At the DFT-r2SCAN level, Sn₄AgIr in No. 123 shows a volume per atom of 23.4 Å^3/atom. At the DFT-PBEsol level, V₂ScN in No. 65 shows an electronic DOS in a window of about ±0.2 eV centered on the Fermi energy of 0.934 states/eV per atom, an average v_F of 2.216 10⁵ m/s, a G_VRH of 56.44 GPa, a Young's modulus (Voigt–Reuss–Hill average) of 151.5 GPa, an orientationally averaged unscreened plasma frequency of 3.511 eV and a product of resistivity and electron mean free path, averaged over directions of 11.49 10⁻¹⁶ Ω m².